First-principles data

PW91 predicts that 2H-SiC [P63mc] has a total energy per atom referenced to the zinc-blende (B3) structure of 3.27 meV/atom.
PBE+SOC predicts that wurtzite gallium monophosphide [P6<sub>3</sub>mc] has a total energy per atom referenced to the zinc-blende (B3) structure of 9.26 meV/atom.